Simulation summary

transition-state theory on r2SCAN+rVV10 run on methylated amorphous SiO2 as a model for SiOCH, with 2.8 Si–CH3 nm⁻² and 1.4 OH nm⁻², reaction O-[C3H9Si]* + MoCl5 → O-MoCl4* + [C3H9Si]Cl at a full inhibitor layer of (dimethylamino)trimethylsilane (bound by SiMe3(NMe2) + H* → SiC3H9* + C2H7N; 0.7 per nm²), 1.45 nm² periodic slab, gas held at 10 Pa (remark: not checked against measurements; one patch of a glass that a learned potential made; the slab may have a lower form; with estimated vibrations) finished: log10 of the net rate per site in s⁻¹ at 250 °C, ignoring competing reactions = -14.1, log10 of the net rate per site in s⁻¹ at 400 °C, ignoring competing reactions = -11.2, log10 of the net rate per site in s⁻¹ at 550 °C, ignoring competing reactions = -9.3